Q: What does harmonic transition-state theory on optB88-vdW//rev-vdW-DF2 give for the reaction Al(CH3)3* → Al(CH3)2* + CH3* on Al/Ni-terminated NiAl(110) precovered with 2.4 dmap per nm² (1.64 nm² cell, dmap: 1-dimethylamino-2-propoxide) (remark: the same calculation in rev-vdW-DF2 missed its lab check on clean surfaces' barriers; the layer has a lower arrangement that the search missed; the saddle has no imaginary mode on a rigid slab; any barrier to entering the layer is left out)?
A: The decadic logarithm of the reactive sticking coefficient at 300 °C in the absence of blocking by the layer is -4.9.

Q: What does optB88-vdW//rev-vdW-DF2 give for the elementary step MoO2I2* → MoO2I* + I* on H-covered Mo(321) with 10.8 preadsorbed H atoms per nm² (cell cross-section 1.11 nm^2) (remark: the same calculation in rev-vdW-DF2 missed its lab check on clean surfaces' barriers; the layer rearranges into a higher form than its reference, and a lower one may exist; it may split as it lands)?
A: The transition-state energy relative to the adsorbed reactant is 0.15 eV.